Calculated properties

Calculations on Y substituting for Ba in BaHOI [Pnma] (1 in 8) with PBEsol yield a M_tot per cell of 0.986 μ_B.